Computed values

* C10H12O3 (space group P-1, triclinic): HSE06 theoretical band gap 4.61 eV